Computed values

Crystal & Symmetry & System & Theory & Remark & Surface energy σ [J/m2] \\
\hline
trigonal K$_2$PtC$_2$ & P$\bar{3}$m1, #164 & (11$\bar{2}$0)-oriented surface, film 10.2 angstroms in thickness & TPSS & doubtful: it includes the strain energy of another functional's geometry & 0.32 \\
rhombohedral Ga$_5$As$_4$Sb & R3m, #160 & (11$\bar{2}$0)-oriented surface, film 6.2 angstroms in thickness & GGA-PBE & - & 0.53 \\
cubic BaCl$_2$ & - & (110)-oriented surface, film 10.3 angstroms in thickness & GGA-PBE & - & 0.24 \\
Cd5Se4Te & I-4m2 & (100) surface, 4.5 Å film & MACE-MPA-0 (machine-learned potential) & - & 0.19 \\
orthorhombic WMo & Cmmm, #65 & (010)-oriented surface, film 4.4 angstroms in thickness & RPBE & doubtful: it includes the strain energy of another functional's geometry & 2.76 \\
ilmenite LiNbO$_3$ & - & (0001)-oriented surface, film 9.2 angstroms in thickness & DFT-LDA & - & 0.39 \\
rhombohedral LaAlO3 & R-3c & (11-20) surface, 5.4 Å film & SevenNet-0 (machine-learned potential) & - & 1.07 \\
trigonal GaAl$_3$N$_4$ & P3m1, #156 & (11$\bar{2}$0)-oriented surface, film 7.8 angstroms in thickness & revPBE & doubtful: it includes the strain energy of another functional's geometry & 2.15 \\
orthorhombic Li$_2$CuO$_2$ & Immm, #71 & (010)-oriented surface, film 7.4 angstroms in thickness & GGA-PBEsol & - & 0.68 \\
monoclinic Ge$_5$STe$_4$ & Cm, #8 & (010)-oriented surface, film 6.1 angstroms in thickness & DFT-LDA & doubtful: it includes the strain energy of another functional's geometry & 0.52 \\
hexagonal InC & P6$_3$/mmc, #194 & (0001)-oriented surface, film 10.0 angstroms in thickness & PET-MAD-S 1.6 (machine-learned potential) & - & 0.51 \\
tetragonal Pb$_2$SSe & P4/nmm, #129 & (100)-oriented surface, film 8.6 angstroms in thickness & GGA-PBEsol & - & 0.34 \\